First-principles data

Crystal & Symmetry & Method & Remark & Result & measured \\
\hline
rhombohedral Cs$_2$PbBi$_2$Te$_5$ & No. 160 & DFT-r2SCAN & - & electronic permittivity 11.26 & - \\
β-dimagnesium diphosphate & - & DFT-r2SCAN & - & electronic permittivity 2.63; lowest optical vibration at Γ 68 cm⁻¹; highest vibration at Γ, with the longitudinal shift 1244 cm⁻¹ & - \\
monoclinic KTaTe$_2$ & No. 11 & r2SCAN+rVV10 & - & formation energy -0.66 eV/atom & - \\
tetragonal MgHgCd & No. 99 & DFT-PBEsol & - & net magnetic moment 0.00 μB/atom & - \\
cubic SrMg$_3$P & No. 221 & DFT-r2SCAN & - & calculated band gap 0.00 eV & - \\
monoclinic LiCa$_2$NpO$_6$ & No. 14 & DFT-r2SCAN & - & formation energy -2.94 eV/atom & - \\
tetragonal Hf$_2$Ti$_2$Nb$_3$H & No. 119 & DFT-r2SCAN & - & density 8.97 g/cm³; energy above competing phases 95 meV/atom; cohesive energy 5.49 eV/atom; states at Fermi level 0.93 per eV per atom & - \\
rhombohedral Mg$_4$P$_2$Te & No. 166 & DFT-HSE06 & - & calculated band gap 1.71 eV & - \\
monoclinic HfZrSe$_3$ & No. 12 & DFT-r2SCAN & - & volume 22.9 Å³/atom & - \\
monoclinic LiCuO$_2$ & No. 12 & DFT-r2SCAN & without LO-TO splitting & highest zone-center phonon frequency 666 cm-1 & - \\
BiCdO2I & Cmcm & r2SCAN, of the electrons alone, at long wavelengths & - & birefringence 0.154; refractive index 2.434 & - \\
monoclinic manganic oxide & No. 15 & r2SCAN+U & - & formation energy -1.98 eV/atom & Mn2O3 (cubic, Ia-3): formation enthalpy = -958 kJ/mol (298 K) \\